With G0W0@ωB97X-D3(BJ)//ωB97X-D3(BJ), we obtain for gaseous Nb(OH)3 (name: trihydroxoniobium) (remark: not checked against measurements; a ground state's spin is unsure) a binding energy of occupied level 1, counted from the highest, with levels of like energy grouped of 6.1 eV, a binding energy of occupied level 2, counted from the highest, with levels of like energy grouped of 12.0 eV, a binding energy of occupied level 3, counted from the highest, with levels of like energy grouped of 12.6 eV, a binding energy of occupied level 4, counted from the highest, with levels of like energy grouped of 17.2 eV, a binding energy of occupied level 5, counted from the highest, with levels of like energy grouped of 17.8 eV and a binding energy of occupied level 6, counted from the highest, with levels of like energy grouped of 30.3 eV.

Calculations on gaseous SnH(OMe)2 (name: hydridodimethoxotin) with G0W0@ωB97X-D3(BJ)//ωB97X-D3(BJ) (remark: not checked against measurements) yield a binding energy of occupied level 1, counted from the highest, with levels of like energy grouped of 8.6 eV, a binding energy of occupied level 2, counted from the highest, with levels of like energy grouped of 10.2 eV, a binding energy of occupied level 3, counted from the highest, with levels of like energy grouped of 10.7 eV, a binding energy of occupied level 4, counted from the highest, with levels of like energy grouped of 11.0 eV, a binding energy of occupied level 5, counted from the highest, with levels of like energy grouped of 11.4 eV and a binding energy of occupied level 6, counted from the highest, with levels of like energy grouped of 11.9 eV.

With G0W0@ωB97X-D3(BJ)//ωB97X-D3(BJ), we obtain for gaseous TaF2(OH) (name: difluoro(hydroxo)tantalum) (remark: not checked against measurements) a binding energy of occupied level 1, counted from the highest, with levels of like energy grouped of 7.2 eV, a binding energy of occupied level 2, counted from the highest, with levels of like energy grouped of 13.7 eV, a binding energy of occupied level 3, counted from the highest, with levels of like energy grouped of 15.5 eV, a binding energy of occupied level 4, counted from the highest, with levels of like energy grouped of 15.8 eV, a binding energy of occupied level 5, counted from the highest, with levels of like energy grouped of 16.7 eV and a binding energy of occupied level 6, counted from the highest, with levels of like energy grouped of 19.0 eV.